optB88-vdW//rev-vdW-DF2 gives the dissociation of adsorbed SiHF into adsorbed SiH and F on Ru(0001) (remark: the same calculation in rev-vdW-DF2 missed its lab check; a bond is so stretched that an adsorbate may be little more than its pieces; the barrier may be far too high, as the path may not begin at the reactant's lowest pose) an activation barrier relative to the adsorbed reactant of 1.45 eV.